Mo6AgSe8 (R-3): theory against experiment

### Lattice constant c
| source | value | notes |
|---|---|---|
| DFT (r2SCAN) | 11.34 Å | calculated |
| measured | 11.3 Å | rhombohedral, hexagonal axes |

### Band gap
| source | value | notes |
|---|---|---|
| HSE03+SOC | 0.00 eV | calculated |
| PBEsol+DMFT | 0.00 eV | calculated |
| OFR2 | 0.00 eV | calculated |
| optB88-vdW | 0.00 eV | calculated |
| hybrid DFT (HSE06) | 0.00 eV | calculated |
| DFT-PBEsol | 0.00 eV | calculated |
| GFN1-xTB (tight binding) | 0.00 eV | calculated |
| r2SCAN+rVV10 | 0.00 eV | calculated |
| DFT (r2SCAN) | 0.00 eV | calculated |
| LAK | 0.00 eV | calculated |
| measured | 0 eV | Chevrel phase, a metal, no gap |

### Lattice constant a
| source | value | notes |
|---|---|---|
| DFT (r2SCAN) | 9.806 Å | calculated |
| measured | 9.65 Å | rhombohedral, hexagonal axes |